crystal, space group, case, functional, result
rhombohedral Li₄CuBr₅ (lithium copper bromide), No. 160, -1% strain applied along the [11-20] axis, DFT-PBEsol, electron effective mass m* 0.33 mₑ
tetragonal intermetallic Sc₄NiIn₃, No. 123, NM calculation, DFT-r2SCAN, mean atomic volume 21 Å3/atom